At the r2SCAN level, AuLi (P213, no. 198) (same cell size and shape as AuZn) shows an electron-phonon coupling constant λ of 0.460 and an electrons' mean free path at 300 K of 7.532 nm.
At the PBEsol level, ZrAgCu4 (F-43m, no. 216) shows an electron-phonon coupling constant λ of 0.510 and an electrons' mean free path at 300 K of 3.832 nm.
At the r2SCAN level, TiMoGeSi3 (C2, no. 5) shows an electron-phonon coupling constant λ of 0.338 and an electrons' mean free path at 300 K of 7.628 nm.
At the r2SCAN level, CaLuZn4 (F-43m, no. 216) shows an electron-phonon coupling constant λ of 0.369 and an electrons' mean free path at 300 K of 8.047 nm.
At the r2SCAN level, ScNiCuZn (F-43m, no. 216) shows an electron-phonon coupling constant λ of 0.597 and an electrons' mean free path at 300 K of 4.112 nm.
At the r2SCAN level, BaLaHf2O5 (P4/mmm, no. 123) (remark: doubtful) shows an electron-phonon coupling constant λ of 0.409.
According to r2SCAN, TaGeSi (Fdd2, no. 43) has an electron-phonon coupling constant λ of 0.377 and an electrons' mean free path at 300 K of 8.283 nm.
At the PBEsol level, Nb3Pd (Cmmm) shows an electron-phonon coupling constant λ of 0.591 and an electrons' mean free path at 300 K of 4.960 nm.